Computed values

Cu3ZnO4 in Pmm2, #25 by HSE => highest spin moment of any atom 0.741 μB
Pt4HfS10 in C2/m, #12 by rVV10 => electron effective mass 0.48 m0
Zn4Pd6TiHf in I4/mmm, #139 by r2SCAN+D3(BJ) => ΔH_f -0.61 eV/atom
Al2GaScN4 in P3m1, #156, -1% uniaxial strain along [0001] by r²SCAN => ΔE vs. the undeformed cell 0.942 meV/atom, uniaxial normal stress (compression negative) -2.563 GPa